Simulation summary

At the r2SCAN+rVV10 level, La₆P₃TeSe₂ (C2/m) shows a ρλ along the worst axis of 29.0 ×10⁻¹⁶ Ω m².
At the r2SCAN meta-GGA level, ZrNb4Ru5 (P4/mmm) shows a ρλ along the worst axis of 14.3 ×10⁻¹⁶ Ω m² and a spin polarisation of the current of 7 %.
At the r2SCAN meta-GGA level, Ag₃Ga₂Sn₂ (P-1) shows a ρλ along the worst axis of 17.8 ×10⁻¹⁶ Ω m².
At the r2SCAN meta-GGA level, Ag₆GaAl₅ (C2/m) shows a ρλ along the worst axis of 14.4 ×10⁻¹⁶ Ω m².
At the r2SCAN meta-GGA level, CoAgSn4 (C2/c) shows a ρλ along the worst axis of 28.1 ×10⁻¹⁶ Ω m² and a spin polarisation of the current of 27 %.
According to r2SCAN meta-GGA, NiRhPt₂ (Cmmm) has a ρλ along the worst axis of 6.96 ×10⁻¹⁶ Ω m² and a spin polarisation of the current of 7 %.
According to r2SCAN meta-GGA, LaIrSn₂ (Immm) has a ρλ along the worst axis of 63.5 ×10⁻¹⁶ Ω m².
According to r2SCAN meta-GGA, Y₄RhCu₂Zn (R-3m) has a ρλ along the worst axis of 14.8 ×10⁻¹⁶ Ω m².